Calculated properties

Within r²SCAN, La2Th6PaS10 (C2/m) is found to have a shear modulus G of 38 GPa and a tensile modulus of 101 GPa.
rhombohedral AgOsO$_{3}$ (R$\bar{3}$c) was studied in r²SCAN, where its shear modulus G equals 81 GPa and its tensile modulus equals 217 GPa.
triclinic Gd$_{3}$CuO$_{6}$ (P$\bar{1}$) was studied in r²SCAN+U, where its shear modulus G equals 59 GPa and its tensile modulus equals 155 GPa.
cubic LaB$_{6}$ (Pm$\bar{3}$m) was studied in r²SCAN, where its shear modulus G equals 141 GPa and its tensile modulus equals 335 GPa. Experimentally, it has a Young's modulus of 479 GPa (CaB6 type).
Within r²SCAN, PdAuRe2N4 (Pm) is found to have a shear modulus G of 112 GPa and a tensile modulus of 294 GPa.
AuVO4 (P4/n) was studied in r²SCAN, where its shear modulus G equals 19 GPa and its tensile modulus equals 42 GPa.
MgBe12C5N2 (R-3m) was studied in r²SCAN+rVV10, where its shear modulus G equals 220 GPa and its tensile modulus equals 485 GPa.
tetragonal TaS (I4$_{1}$md) was studied in r²SCAN+rVV10, where its shear modulus G equals 107 GPa and its tensile modulus equals 276 GPa.
monoclinic PbBe$_{2}$(PO$_{4}$)$_{2}$ (P2$_{1}$/c) was studied in r²SCAN, where its shear modulus G equals 43 GPa and its tensile modulus equals 109 GPa.
Within r²SCAN+rVV10, trigonal Ge$_{3}$I$_{4}$Br$_{2}$ (P$\bar{3}$m1) is found to have a shear modulus G of 10 GPa and a tensile modulus of 25 GPa.
calcium-ferrite-type CaGa$_{2}$O$_{4}$ (Pnma) was studied in r²SCAN, where its shear modulus G equals 103 GPa and its tensile modulus equals 261 GPa.
Within r²SCAN+rVV10, orthorhombic CdSe$_{2}$ (Pbca) is found to have a shear modulus G of 19 GPa and a tensile modulus of 52 GPa.
Within r²SCAN, orthorhombic Lu$_{2}$Th(CN$_{2}$)$_{5}$ (Pmmm) is found to have a shear modulus G of 22 GPa and a tensile modulus of 61 GPa.
monoclinic Ni$_{3}$PtSi$_{4}$ (P2$_{1}$/m) was studied in r²SCAN, where its shear modulus G equals 92 GPa and its tensile modulus equals 236 GPa.
orthorhombic NiCrO$_{4}$ (Cmcm) was studied in r²SCAN, where its shear modulus G equals 57 GPa and its tensile modulus equals 140 GPa.
orthorhombic SrTe$_{2}$O$_{7}$ (Imma) was studied in r²SCAN, where its shear modulus G equals 81 GPa and its tensile modulus equals 194 GPa.
tetragonal TiGaSb (P4/nmm) was studied in r²SCAN, where its shear modulus G equals 49 GPa and its tensile modulus equals 126 GPa.
Within r²SCAN, tetragonal Ni$_{3}$Sn$_{8}$ (P4/mmm) is found to have a shear modulus G of 34 GPa and a tensile modulus of 90 GPa.
Within r²SCAN, orthorhombic Cr$_{3}$B$_{2}$ (Cmmm) is found to have a shear modulus G of 201 GPa and a tensile modulus of 458 GPa.
tetragonal BaMgIr (P4/nmm) was studied in r²SCAN, where its shear modulus G equals 21 GPa and its tensile modulus equals 54 GPa.
Within r²SCAN, rhombohedral MnCo$_{4}$Pt$_{3}$ (R$\bar{3}$m) is found to have a shear modulus G of 93 GPa and a tensile modulus of 241 GPa.
Within r²SCAN+U, triclinic V$_{3}$O$_{4}$ (P1) is found to have a shear modulus G of 89 GPa and a tensile modulus of 223 GPa.
Within r²SCAN+U, monoclinic Ni$_{29}$Ir$_{2}$O$_{32}$ (C2/m) is found to have a shear modulus G of 99 GPa and a tensile modulus of 257 GPa.
Ru4GaGe3 (Im-3m) was studied in r²SCAN, where its shear modulus G equals 75 GPa and its tensile modulus equals 203 GPa.